DFT results

According to PBEsol, KLiMgO2 (C2/m) has a bulk modulus of 59 GPa.